With PBE, we obtain for a (1 1 0)-oriented surface of Heusler Co2MnSi (5.8 Å thick) a DOS within ~0.2 eV of EF of 0.806 states/eV per atom, a spin polarisation near the Fermi level of 13.07 % and a largest on-site spin moment of 3.254 μB.
With r2SCAN, we obtain for a (1 0 0)-oriented surface of ordered PdGe0.5Si0.5 in Pmn21, no. 31 (7.0 Å thick) a DOS within ~0.2 eV of EF of 0.340 states/eV per atom.
With LDA, we obtain for ordered HgS0.5Te0.5 in R3m, no. 160 a DOS within ~0.2 eV of EF of 0.074 states/eV per atom.
Calculations on a (1 0 0)-oriented surface of MnP-type nickel monogermanide (8.0 Å thick) with WC yield a DOS within ~0.2 eV of EF of 0.576 states/eV per atom.
With r2SCAN, we obtain for CoGa2 in P4/mmm, no. 123 a DOS within ~0.2 eV of EF of 0.362 states/eV per atom and an average electron speed at the Fermi level of 6.061 10⁵ m/s.
With PBE, we obtain for a (11-20)-oriented surface of TaCu in P-6m2, no. 187 (7.0 Å thick) a DOS within ~0.2 eV of EF of 1.045 states/eV per atom.
With revPBE+D3(BJ), we obtain for InBAs2 in R3m, no. 160 a DOS within ~0.2 eV of EF of 0.119 states/eV per atom.
With LDA, we obtain for a (0 0 1)-oriented surface of TaSTe in F-43m, no. 216 (16.0 Å thick) a DOS within ~0.2 eV of EF of 0.501 states/eV per atom.
With PBE, we obtain for a (1 1 0)-oriented surface of Sc2PtZn in Fm-3m, no. 225 (6.9 Å thick) a DOS within ~0.2 eV of EF of 0.888 states/eV per atom.
With PBE, we obtain for a (1 0 1)-oriented surface of Zr2Al in I4/mcm, no. 140 (12.7 Å thick) a DOS within ~0.2 eV of EF of 1.153 states/eV per atom.
Calculations on a (11-20)-oriented surface of TaNbC in P3m1, no. 156 (6.2 Å thick) with r2SCAN yield a DOS within ~0.2 eV of EF of 0.824 states/eV per atom.
Calculations on the (100) surface of NbNi3 in Pmmn (4.2 Å film) with PBEsol yield a DOS within ~0.2 eV of EF of 0.867 states/eV per atom.